DFT results

When the bond-breaking step that turns adsorbed AlClI2 into adsorbed AlClI plus iodine adatom on Al/Co-terminated CoAl(110) is calculated with r²SCAN+rVV10//rev-vdW-DF2 (remark: the same calculation in rev-vdW-DF2 missed its lab check; an adsorbate has partly split; the slab's lower magnetic state isn't used), the activation energy (E_a) relative to the adsorbed reactant state is 0.21 eV.